Computed values

| Compound | Space group | Functional | ρ [g/cm³] | Decomposition energy ΔEd (compound minus competing phases) [meV/atom] | Cohesive energy of the solid [eV/atom] | experiment |
|---|---|---|---|---|---|---|
| α-tin monoxide | P4/nmm | r2SCAN+rVV10 | 6.52 | 39 | 4.58 | density = 6.45 g/cm³ (tP4), cohesive energy = 837.1 kJ/mol (atomisation enthalpy at 298 K) |
| NiP2S6 | P2 | r2SCAN+rVV10 | 2.65 | 93 | 3.61 | - |